HSE06 ΔSCF on r2SCAN+rVV10 geometries run on Si₀.₅Ge₀.₅(100)-(2×1):H with one H per dimer atom, Si atom (in C4H12NSi; bonded to 2 H and N, and to Si of the surface) of the adsorbed product of the step Si-H* + SiH2(NEt2)2 → Si-SiH2(NEt2)* + HNEt2, 0.82 nm⁻² coverage (remark: not checked against measurements; one random arrangement of the alloy; the product may have lower forms) finished: core-level Si 2p3/2 binding-energy shift (relative to Si bonded to 2 H and 2 N in gaseous SiH2(NEt2)2) = -1.25 eV
r2SCAN ΔSCF on r2SCAN+rVV10 geometries run on hydroxylated wurtzite ZnO(0001), with 5.6 bridging OH per nm², Si atom (in SiH2; bonded to 2 H, and to 2 O of the surface) of reacted SiH2I2 (split into SiH2 (on O) and 2 × I (on Zn)), coverage 0.92 per nm² (remark: not checked against measurements; the slab has an unscreened polarization field; other products may be lower) finished: core-level Si 2p3/2 binding-energy shift (relative to Si bonded to 2 H and 2 I in gaseous SiH2I2) = -3.33 eV, initial-state part of the Si 2p3/2 shift (relative to Si bonded to 2 H and 2 I in gaseous SiH2I2) = -2.75 eV, final-state (screening) part of the Si 2p3/2 shift (relative to Si bonded to 2 H and 2 I in gaseous SiH2I2) = -0.58 eV
HSE06 ΔSCF on r2SCAN+rVV10 geometries run on α-quartz SiO₂(101̄0) with 7.6 vicinal OH/nm², Si atom (in SiH3; bonded to 3 H, and to O of the surface) of the adsorbed product of the step O-H* + SiH3(NiPr2) → O-SiH3* + HNiPr2, 0.76 nm⁻² coverage (remark: not checked against measurements; the product may have lower forms) finished: core-level Si 2p3/2 binding-energy shift (relative to Si bonded to 3 H and N in gaseous SiH3(NiPr2)) = 0.99 eV
RPBE ΔSCF on r2SCAN+rVV10 geometries run on adsorbate-free Ta(110), Si atom (in F3Si; bonded to 3 F, and to Ta of the surface) of reacted SiF4 (split into F3Si (on Ta) and F (on Ta)), 0.81 nm⁻² coverage (remark: not checked against measurements; other products may be lower) finished: core-level Si 2p3/2 binding-energy shift (relative to Si bonded to 4 F in gaseous SiF4, after adding the adsorbate-free surface's work function) = -5.20 eV
PBEsol ΔSCF on r2SCAN+rVV10 geometries run on bare Cu(111), Si atom (in SiH3; bonded to 3 H, and to 3 Cu of the surface) of the adsorbed product of the step SiH3(NiPr2) → SiH3* + NiPr2*, coverage 1.14 per nm² (remark: not checked against measurements; the product may have lower forms) finished: core-level Si 2p3/2 binding-energy shift (relative to Si bonded to 3 H and N in gaseous SiH3(NiPr2), after adding the adsorbate-free surface's work function) = -1.75 eV
r2SCAN ΔSCF on r2SCAN+rVV10 geometries run on Si(100)-(2×1) with one OH and one H coadsorbed on each dimer in a non-alternating arrangement along the row, Si atom (in Cl2Si; bonded to 2 Cl, and to O and Si of the surface) of reacted SiCl2 (turned into Cl2HOSi (with OH from the slab, on Si)), 0.85 nm⁻² coverage (remark: not checked against measurements; the surface is metastable, as it has a lower form; other products may be lower) finished: core-level Si 2p3/2 binding-energy shift (relative to Si bonded to 2 Cl in gaseous SiCl2) = -2.72 eV, initial-state part of the Si 2p3/2 shift (relative to Si bonded to 2 Cl in gaseous SiCl2) = -0.42 eV, final-state (screening) part of the Si 2p3/2 shift (relative to Si bonded to 2 Cl in gaseous SiCl2) = -2.30 eV
r2SCAN ΔSCF on r2SCAN+rVV10 geometries run on bare zinc-blende ZnS(110), Si atom (bonded to 3 C and Cl) of intact adsorbed SiMe3Cl, coverage 0.82 per nm² (remark: not checked against measurements) finished: core-level Si 2p3/2 binding-energy shift (relative to Si bonded to 3 C and Cl in gaseous SiMe3Cl) = 0.00 eV, initial-state part of the Si 2p3/2 shift (relative to Si bonded to 3 C and Cl in gaseous SiMe3Cl) = 1.16 eV, final-state (screening) part of the Si 2p3/2 shift (relative to Si bonded to 3 C and Cl in gaseous SiMe3Cl) = -1.16 eV
PBEsol ΔSCF on r2SCAN+rVV10 geometries run on hydroxylated monoclinic HfO₂(1̄11) surface (2.3 terminal OH/nm², 2.3 bridging OH/nm²), Si atom (in I3Si; bonded to 3 I, and to O of the surface) of reacted SiI4 (split into I3Si (on Hf and O) and I (on Hf)), 0.76 nm⁻² coverage (remark: not checked against measurements; other products may be lower) finished: core-level Si 2p3/2 binding-energy shift (relative to Si bonded to 4 I in gaseous SiI4) = -1.07 eV
PBEsol ΔSCF on r2SCAN+rVV10 geometries run on adsorbate-free Al(111), Si atom (bonded to 3 Cl and Si) of intact adsorbed Si2Cl6, 0.91 nm⁻² coverage (remark: not checked against measurements; partly dissociated, with a bond stretched by over 18%; at best metastable, as a reacted form is lower) finished: core-level Si 2p3/2 binding-energy shift (relative to Si bonded to 3 Cl and Si in gaseous Si2Cl6, after adding the adsorbate-free surface's work function) = -2.69 eV
r2SCAN ΔSCF on r2SCAN+rVV10 geometries run on Mo(110), with half a layer of O in threefold hollows (2×1), Si atom (in SiH3; bonded to 3 H, and to O of the surface) of the adsorbed product of the step SiH3(NiPr2) → SiH3* + NiPr2*, coverage 0.89 per nm² (remark: not checked against measurements; the product may have lower forms) finished: core-level Si 2p3/2 binding-energy shift (relative to Si bonded to 3 H and N in gaseous SiH3(NiPr2), after adding the adsorbate-free surface's work function) = 0.09 eV, initial-state part of the Si 2p3/2 shift (relative to Si bonded to 3 H and N in gaseous SiH3(NiPr2), after adding the adsorbate-free surface's work function) = 1.95 eV, final-state (screening) part of the Si 2p3/2 shift (relative to Si bonded to 3 H and N in gaseous SiH3(NiPr2), after adding the adsorbate-free surface's work function) = -1.86 eV
PBEsol ΔSCF on r2SCAN+rVV10 geometries run on bare θ-TaN(0001), ending in Ta, Si atom (in C4H12NSi; bonded to N and 2 C, and to 2 Ta of the surface) of reacted SiMe2(NMe2)2 (split into C4H12NSi (on Ta) and C2H6N (on Ta)), 1.12 nm⁻² coverage (remark: not checked against measurements; the surface is metastable, as it has a lower form; other products may be lower) finished: core-level Si 2p3/2 binding-energy shift (relative to Si bonded to 2 N and 2 C in gaseous SiMe2(NMe2)2, after adding the adsorbate-free surface's work function) = -0.46 eV
PBEsol ΔSCF on r2SCAN+rVV10 geometries run on clean (100)-oriented TiN surface, Si atom (in SiH3; bonded to 3 H, and to 2 Ti of the surface) of the adsorbed product of the step SiH4 → SiH3* + H*, 0.86 nm⁻² coverage (remark: not checked against measurements; the program warned about the relaxation's electronic state; the product may have lower forms) finished: core-level Si 2p3/2 binding-energy shift (relative to Si bonded to 4 H in gaseous SiH4, after adding the adsorbate-free surface's work function) = -4.51 eV
r2SCAN ΔSCF on r2SCAN+rVV10 geometries run on clean (100)-oriented MgO surface, Si atom (bonded to 2 N and 2 C) of intact adsorbed SiMe2(NMe2)2, 0.71 nm⁻² coverage (remark: not checked against measurements) finished: core-level Si 2p3/2 binding-energy shift (relative to Si bonded to 2 N and 2 C in gaseous SiMe2(NMe2)2) = 0.32 eV, initial-state part of the Si 2p3/2 shift (relative to Si bonded to 2 N and 2 C in gaseous SiMe2(NMe2)2) = 1.16 eV, final-state (screening) part of the Si 2p3/2 shift (relative to Si bonded to 2 N and 2 C in gaseous SiMe2(NMe2)2) = -0.84 eV